| Crystal | Space group | Theory | Result |
|---|---|---|---|
| orthorhombic YCo2Ga | Pmma | r2SCAN | Co–Co nearest-neighbor distance 2.41 angstrom; minimum Co–Ga interatomic distance 2.56 angstrom; minimum Y–Co interatomic distance 2.82 angstrom |
| monoclinic Ta2ReSeS5 | Cm | r2SCAN+rVV10 | minimum Re–S interatomic distance 2.39 angstrom; minimum Ta–S interatomic distance 2.45 angstrom; minimum Re–Se interatomic distance 2.53 angstrom |
| monoclinic Ba4Nb25O40 | P2/m | r2SCAN | minimum Nb–O interatomic distance 1.95 angstrom; minimum Ba–O interatomic distance 2.84 angstrom |
| monoclinic Ca3UN4 | P2/c | r2SCAN | minimum U–N interatomic distance 2.16 angstrom; minimum Ca–N interatomic distance 2.43 angstrom |
| monoclinic MgZr4S8 | C2/m | r2SCAN | minimum Zr–S interatomic distance 2.52 angstrom; minimum Mg–S interatomic distance 2.60 angstrom |
| trigonal Cs3SrSn2Cl9 | P-3m1 | r2SCAN+rVV10 | minimum Sn–Cl interatomic distance 2.77 angstrom; minimum Sr–Cl interatomic distance 2.81 angstrom; minimum Cs–Cl interatomic distance 3.90 angstrom |
| tetragonal YCoIrGe2 | I-4m2 | r2SCAN | minimum Co–Ge interatomic distance 2.40 angstrom; minimum Ir–Ge interatomic distance 2.40 angstrom; minimum Y–Ge interatomic distance 3.12 angstrom |
| orthorhombic LiLa2ScS5 | Cmc21 | r2SCAN | minimum Li–S interatomic distance 2.30 angstrom; minimum Sc–S interatomic distance 2.47 angstrom; minimum La–S interatomic distance 2.89 angstrom |
| monoclinic AuV3O9 | C2/c | r2SCAN | minimum V–O interatomic distance 1.59 angstrom; minimum Au–O interatomic distance 1.96 angstrom |
| orthorhombic Y3Al | Pmmn | r2SCAN | minimum Y–Al interatomic distance 3.21 angstrom; Y–Y nearest-neighbor distance 3.25 angstrom |
| tetragonal AlTiN2 | P4/mmm | r2SCAN | minimum Al–N interatomic distance 2.07 angstrom; minimum Ti–N interatomic distance 2.07 angstrom |
| triclinic C8H8N2S | P-1 | r2SCAN+rVV10 | minimum C–H interatomic distance 1.08 angstrom; minimum C–N interatomic distance 1.31 angstrom; minimum C–S interatomic distance 1.69 angstrom |
| monoclinic Rb2UB2O7 | C2/c | r2SCAN | minimum B–O interatomic distance 1.35 angstrom; minimum U–O interatomic distance 1.84 angstrom; minimum Rb–O interatomic distance 2.85 angstrom |
| RbTl2MnCl6 | P21/c | r2SCAN+U+rVV10 | minimum Mn–Cl interatomic distance 2.33 angstrom; minimum Tl–Cl interatomic distance 3.05 angstrom; minimum Rb–Cl interatomic distance 3.13 angstrom |
| monoclinic Tl3Bi2ScSe6 | C2/m | r2SCAN+rVV10 | minimum Sc–Se interatomic distance 2.75 angstrom; minimum Bi–Se interatomic distance 2.93 angstrom; minimum Tl–Se interatomic distance 3.22 angstrom |
| Th2AmO6 | P-3m1 | r2SCAN | minimum Am–O interatomic distance 2.28 angstrom; minimum Th–O interatomic distance 2.37 angstrom |
| monoclinic C34H22S4 | C2/m | r2SCAN+rVV10 | minimum C–H interatomic distance 1.08 angstrom; C–C nearest-neighbor distance 1.37 angstrom; minimum C–S interatomic distance 1.74 angstrom |
| tetragonal Sr2Au4Ge3Sb | P-4m2 | r2SCAN | minimum Au–Ge interatomic distance 2.51 angstrom; minimum Au–Sb interatomic distance 2.78 angstrom; minimum Sr–Au interatomic distance 3.45 angstrom |
| orthorhombic BaPb2SnS4 | Imma | r2SCAN+rVV10 | minimum Pb–S interatomic distance 2.96 angstrom; minimum Sn–S interatomic distance 2.97 angstrom; minimum Ba–S interatomic distance 3.06 angstrom |
| monoclinic V2O3F3 | Cm | r2SCAN+U+rVV10 | minimum V–O interatomic distance 1.65 angstrom; minimum V–F interatomic distance 1.89 angstrom |
| monoclinic K3Mn2S4 | C2/c | r2SCAN+rVV10 | minimum Mn–S interatomic distance 2.33 angstrom; minimum K–S interatomic distance 3.09 angstrom |
| cubic VRhIrZn | F-43m | r2SCAN | minimum Rh–Zn interatomic distance 2.60 angstrom; minimum V–Ir interatomic distance 2.60 angstrom; minimum V–Rh interatomic distance 2.60 angstrom |
| ScFeGe | P-62m | r2SCAN | minimum Fe–Ge interatomic distance 2.47 angstrom; minimum Sc–Ge interatomic distance 2.75 angstrom |
| Ca3MgNi2 | C2/m | r2SCAN+rVV10 | Ni–Ni nearest-neighbor distance 2.32 angstrom; minimum Mg–Ni interatomic distance 2.60 angstrom; minimum Ca–Ni interatomic distance 2.82 angstrom |